Calculated properties

CsO3Br (R3m), (11-20) surface, 6.4 Å film by PBEsol -> electron affinity 2.11 eV
Al₃BN₂P₂ (P3m1), (112̄0) face, 8.2 Å slab by HSE06 -> electron affinity 3.37 eV